Calculated properties

IrAgCu$_{2}$Ga$_{4}$ (P3m1) | DFT (PBEsol) | ΔH$_{f}$: -0.15 eV/atom
ordered Cd$_{0.5}$Hg$_{0.5}$O (I-42d) | SevenNet-0 (machine-learned potential) | ΔH$_{f}$: -0.62 eV/atom
Cu2CdSiTe4 (Aem2) | PET-MAD-S 1.6 (machine-learned potential) | ΔH$_{f}$: -0.17 eV/atom
Ti3Ru3Si2Ge (P-6) | DFT (PBEsol) | ΔH$_{f}$: -0.83 eV/atom
ordered CuGeS$_{0.5}$Se$_{1.5}$ (Cmmm) | DFT (PBEsol) | ΔH$_{f}$: -0.14 eV/atom
Pu$_{2}$Pt$_{2}$Sn (P4/mbm) | DFT (r2SCAN) | ΔH$_{f}$: -1.02 eV/atom
C6H12AgN2O8 (P-1) | r²SCAN+D3(BJ) | ΔH$_{f}$: -0.55 eV/atom
Sc$_{3}$Cu$_{2}$Cd (P4/mmm) | PET-OMAD-S (machine-learned potential) | ΔH$_{f}$: -0.29 eV/atom
NiPtSn$_{8}$ (C222) | SevenNet-0 (machine-learned potential) | ΔH$_{f}$: -0.23 eV/atom
Cd$_{3}$PrBi$_{2}$ (P-3m1) | DFT (PBEsol) | ΔH$_{f}$: -0.23 eV/atom
Ni$_{3}$CuInBi (P3m1) | hybrid DFT (HSE06) (remark: doubtful: it includes the strain energy of another functional's geometry) | ΔH$_{f}$: -0.02 eV/atom
Al6S2OSe6 (Imm2) | DFT (PBEsol) | ΔH$_{f}$: -1.06 eV/atom